Relaxed structures from a DFT study of the reaction Si-CH3 + HBr → Si-Br + CH4 of one molecule with one Si-CH3 bond in porous organosilicate glass (SiCOH) with two methyl groups to three Si (modelled as Si27C18O45H54)

They can include metastable forms, forms that only their symmetry keeps from distorting, and reference structures, such as a clean host or a free molecule. Many lattices were held, and may come from another functional. Learned potentials proposed many of the starting structures, and made any amorphous part.

A cell of the film after the reaction, with the volatile product taken out (1 Br, 17 C, 51 H, 45 O and 27 Si atoms), relaxed in r2SCAN+rVV10:
141
Lattice="13.1147 -0.3886 -0.0922 -0.3884 13.3201 0.3641 -0.1153 0.3827 12.5071" pbc="T T T"
O 3.054 1.106 0.022
H 11.326 9.896 0.261
Si 10.761 12.287 0.305
Si 8.318 -0.103 0.507
O 0.638 5.015 0.588
Si 1.961 11.152 0.581
H 11.322 2.786 0.918
O 8.015 1.417 1.005
Si 2.042 5.686 1.039
H 9.749 10.169 1.024
O 1.555 9.726 1.209
Si 3.068 0.465 1.499
H 6.342 3.946 1.496
H 8.032 4.479 1.472
O 1.616 7.125 1.669
O 2.387 12.189 1.746
O 11.514 12.629 1.713
H 3.288 3.724 1.797
O 4.521 0.694 2.148
C 7.281 3.942 2.058
O 7.961 12.222 2.162
C 2.955 4.661 2.256
Si 1.824 8.572 2.29
O 1.957 1.192 2.417
Si 7.827 2.223 2.403
H 6.777 9.4 2.414
H 3.838 5.192 2.628
H 7.119 4.495 2.989
Br 3.894 8.755 3.048
H 2.312 4.403 3.103
O 12.562 10.641 3.081
O 9.234 2.198 3.216
Si 11.783 12.063 3.195
O 6.728 1.45 3.333
H 8.295 9.421 3.329
C 7.25 9.753 3.334
Si 5.528 0.373 3.373
O 0.792 8.773 3.509
Si 7.222 11.585 3.466
O 5.707 12.188 3.55
O 13.054 -0.209 3.679
Si 1.179 1.206 3.832
H 11.242 6.391 3.916
O 10.416 11.815 4.005
O 0.61 2.685 4.149
H 6.751 9.278 4.183
Si 0.131 10.05 4.262
Si 9.826 2.131 4.729
O 11.235 2.935 4.722
H 9.803 7.095 4.683
O 4.781 0.522 4.789
O 7.978 12.06 4.829
C 10.76 6.599 4.877
O 2.167 0.778 5.028
O 1.281 10.878 5.034
O 10.137 0.592 5.147
H 2.838 6.327 5.111
Si 12.766 2.886 5.25
O 12.14 9.08 5.188
Si 9.523 12.324 5.272
H 10.562 5.635 5.355
O 0.097 4.813 5.591
H 8.465 3.938 5.702
Si 3.525 0.349 5.799
H 7.688 2.358 5.902
C 8.648 2.883 5.931
Si 11.843 7.652 5.92
H 3.018 4.846 6.057
C 2.661 5.882 6.096
H 2.433 8.518 6.169
O 0.173 7.335 6.314
Si 0.872 5.879 6.529
Si 1.963 10.874 6.514
H 12.682 0.838 6.632
H 3.916 9.393 6.558
O 3.01 12.109 6.595
H 9.806 10.336 6.683
C 12.932 1.892 6.796
H 3.267 6.422 6.828
C 2.856 9.291 6.812
C 9.962 11.412 6.803
H 9.037 2.823 6.953
H 11.019 11.565 7.047
H 3.8 2.443 7.068
C 3.777 1.373 7.301
H 0.839 2.327 7.279
O 11.125 7.998 7.336
H 12.268 2.28 7.576
O 0.733 11.112 7.564
H 9.364 11.761 7.652
H 4.724 1.116 7.787
H 2.768 8.947 7.847
H 2.97 1.197 8.02
O 0.68 5.455 8.094
Si 11.464 8.059 8.926
H 4.748 10.099 8.889
H 4.589 7.372 9.041
Si 0.435 10.859 9.13
O 12.521 9.252 9.228
O 12.149 6.653 9.365
H 2.466 3.641 9.478
H 4.318 5.675 9.458
Si 0.347 6.108 9.538
H 4.726 11.741 9.542
H 9.198 7.496 9.64
H 9.427 9.251 9.568
C 4.69 10.681 9.813
O -0.221 12.194 9.774
H 3.891 2.67 9.908
C 4.439 6.678 9.876
C 9.901 8.307 9.855
O 1.838 10.534 9.852
O 1.605 7.011 10.016
C 3.039 3.224 10.313
H 5.578 10.455 10.412
O 1.313 0.963 10.498
O 0.056 4.893 10.548
H 5.35 6.689 10.483
Si 3.161 10.302 10.757
H 6.89 0.438 10.947
H 3.429 4.052 10.914
Si 2.977 7.199 10.871
H 10.08 8.326 10.934
Si -0.068 13.038 11.143
O 3.136 8.764 11.279
Si 1.997 2.157 11.378
O 11.603 13.146 11.575
H 10.858 2.784 11.735
H 9.786 10.622 11.766
H 6.763 12.073 11.784
O 0.817 2.965 12.134
Si -0.097 4.306 12.062
O 3.069 11.298 12.05
O 2.871 6.323 12.238
C 6.537 13.074 12.165
O 9.679 0.235 12.333
H 10.656 4.446 12.326
O 0.55 12.087 12.304
C 11.277 3.547 12.399
H 5.54 13.044 12.618
C 10.287 10.865 12.708

A cell of the film after the gas was taken out (18 C, 54 H, 45 O and 27 Si atoms), relaxed in r2SCAN+rVV10:
144
Lattice="13.1147 -0.3886 -0.0922 -0.3884 13.3201 0.3641 -0.1153 0.3827 12.5071" pbc="T T T"
C 11.516 3.222 0.049
O 3.099 1.026 0.197
C 10.485 10.355 0.378
O 9.426 13.018 0.353
H 11.419 9.789 0.469
Si 10.804 12.168 0.467
O 0.786 5.069 0.691
Si 2.014 11.052 0.71
Si 7.946 13.056 1.024
O 8.007 1.263 1.116
H 11.441 2.879 1.086
Si 2.223 5.653 1.173
H 9.816 10.038 1.186
O 1.651 9.612 1.317
H 7.905 4.319 1.437
H 6.24 3.728 1.564
Si 3.111 0.358 1.661
H 3.367 3.563 1.737
O 1.912 7.047 1.929
O 2.454 12.08 1.885
O 11.555 12.544 1.867
C 7.2 3.791 2.085
O 4.561 0.589 2.319
C 3.094 4.473 2.281
H 4.466 8.714 2.322
O 7.974 12.098 2.343
Si 7.826 2.113 2.489
Si 2.04 8.549 2.485
H 6.75 9.314 2.5
O 1.991 1.067 2.583
H 4.011 4.911 2.689
H 7.058 4.389 2.991
H 2.446 4.177 3.113
C 3.736 8.872 3.123
O 12.636 10.57 3.222
O 9.247 2.175 3.273
Si 11.829 11.973 3.348
Si 5.568 0.274 3.545
O 6.785 1.329 3.479
H 8.219 9.239 3.485
C 7.191 9.617 3.453
H 3.849 9.902 3.479
O 0.913 8.718 3.648
Si 7.229 11.444 3.634
O 5.724 12.075 3.747
H 3.99 8.195 3.945
Si 1.219 1.105 3.999
H 11.272 6.353 4.007
O 10.458 11.697 4.144
O 12.681 13.036 4.213
O 0.68 2.596 4.325
H 6.627 9.137 4.258
Si 0.217 9.972 4.39
Si 9.838 2.06 4.786
O 11.273 2.814 4.785
H 9.846 7.056 4.799
O 4.828 0.455 4.962
H 2.717 6.169 5.022
C 10.799 6.546 4.975
O 8.017 11.858 4.997
O 10.088 0.508 5.185
O 2.205 0.663 5.191
O 1.342 10.827 5.183
O 12.225 8.999 5.318
Si 12.774 2.759 5.394
H 10.595 5.576 5.439
Si 9.553 12.222 5.396
H 8.513 3.894 5.754
O 0.07 4.678 5.819
Si 3.569 0.263 5.966
H 7.719 2.327 5.988
C 8.686 2.84 5.996
H 3.024 4.731 5.998
C 2.661 5.765 6.039
Si 11.895 7.572 6.031
H 2.418 8.432 6.317
O 0.208 7.225 6.428
Si 0.921 5.778 6.642
H 3.94 9.282 6.628
H 12.65 0.664 6.703
H 3.337 6.337 6.679
Si 2.013 10.799 6.666
O 3.077 12.019 6.763
C 12.871 1.715 6.913
C 2.892 9.2 6.932
H 9.947 10.319 6.891
H 9.089 2.79 7.013
C 10.057 11.406 6.961
H 3.792 2.365 7.232
H 11.112 11.612 7.175
O 11.171 7.913 7.447
C 3.799 1.296 7.466
H 0.755 2.153 7.453
H 12.158 2.063 7.669
O 0.793 11.035 7.723
H 9.464 11.766 7.808
H 4.754 1.067 7.95
H 2.851 8.86 7.971
H 2.998 1.101 8.188
O 0.878 5.43 8.235
H 4.709 10.194 8.898
Si 11.51 7.974 9.037
H 4.652 7.235 9.075
Si 0.454 10.788 9.283
O 12.472 9.241 9.352
O 12.285 6.609 9.452
H 4.528 11.839 9.512
H 2.565 3.556 9.644
H 4.372 5.561 9.571
Si 0.492 6.085 9.667
H 9.418 9.042 9.714
H 9.279 7.277 9.753
C 4.635 10.791 9.811
C 4.53 6.577 9.943
O -0.139 12.154 9.92
C 9.942 8.118 9.979
O 1.816 10.371 10.035
H 3.963 2.55 10.082
O 1.718 7.008 10.183
H 5.575 10.691 10.359
C 3.127 3.131 10.482
H 5.468 6.592 10.505
O 1.326 0.927 10.694
O 0.189 4.866 10.672
Si 3.213 10.268 10.849
Si 3.128 7.164 10.985
H 6.928 0.162 11.072
H 3.54 3.954 11.076
H 10.129 8.127 11.057
Si -0.024 12.973 11.309
O 3.365 8.731 11.351
Si 2.055 2.104 11.559
O 11.63 13.043 11.732
H 10.979 2.824 11.916
H 9.9 10.474 11.932
H 6.78 11.83 12.024
Si 0.032 4.332 12.207
O 3.116 11.249 12.154
O 0.919 2.973 12.317
C 6.562 12.857 12.334
O 3.048 6.32 12.371
H 10.788 4.506 12.451
O 0.596 12.011 12.459
H 5.56 12.867 12.777
